Computed values

At the r²SCAN on r²SCAN+rVV10 geometries level, an I atom (bonded to Hf of the surface; accepting an H bond from O) of reacted HI (split into I (on Hf) and H (on O)) on amorphous HfO2 surface at a coverage of 6.7 OH per nm² (surface coverage 0.84 nm⁻²) (remark: one small patch, and a learned potential made the glass; other products may be lower) shows a ground-state QTAIM charge of I of -0.73 e, a final-state partial charge on I from Bader analysis, including the charge of the core hole of 0.05 e and a Bader electrons gained by the adsorbate upon core-hole creation (overestimates the charge transfer) of 0.22.
According to r2SCAN, an O atom (bonded to 1 In and 2 Ga; 3.81 Å from the defect) at an O vacancy holding one H (charge +1; as H on metal; the missing O was bonded to 1 In, 1 Ga and 1 Zn; nearest metals Zn at 1.8 Å, In at 2.2 Å, Ga at 2.7 Å, Zn at 3.3 Å and Zn at 3.7 Å) in amorphous indium gallium zinc oxide with an atomic ratio of In:Ga:Zn = 1:3:2 (remark: not checked against measurements; a learned potential made the glass; without the cell's charged background, about 0.2 eV higher per unit of positive charge; with the core hole its sign may differ) has an O 1s BE shift (initial state only) vs. mean O BE of the defect-free film of -0.21 eV and an initial-state O 1s core-level shift (CLS) from the same atom's binding energy in the pristine structure of -0.02 eV.
At the transition-state theory on r²SCAN-D4//PBE0-D3(BJ) level, the gas-phase reaction SbH2(tBu) → SbH + isobutane (remark: not checked against measurements; the products need a change of spin) shows a base-10 logarithm of the high-pressure limiting rate constant (in s⁻¹) at 200 °C of -5.2, a base-10 logarithm of the high-pressure limiting rate constant (in s⁻¹) at 300 °C of -2.0 and a base-10 logarithm of the high-pressure limiting rate constant (in s⁻¹) at 400 °C of 0.4.
According to RPBE//rev-vdW-DF2, the reaction AlH2(CH3)* → AlH2* + CH3* on Al/Ir-terminated IrAl(110) (remark: a bond is so stretched that an adsorbate may be little more than its pieces; the barrier may be far too high, as the path may not begin at the reactant's lowest pose) has an E_TS − E_IS, with the adsorbed reactant as initial state of 1.66 eV.